* HgCuAgSiS4 (#82): PET-MAD-S 1.6 (machine-learned potential) Hill-averaged shear modulus G_H 21.23 GPa, VRH-averaged elastic modulus E 57.57 GPa, C11 87.02 GPa, C12 60.68 GPa, C13 57.00 GPa, C33 78.47 GPa
* infinite-layer CuBaO2: SevenNet-0 (machine-learned potential) Hill-averaged shear modulus G_H 51.62 GPa, VRH-averaged elastic modulus E 130.8 GPa, C11 172.7 GPa, C12 85.12 GPa, C13 47.40 GPa, C33 148.2 GPa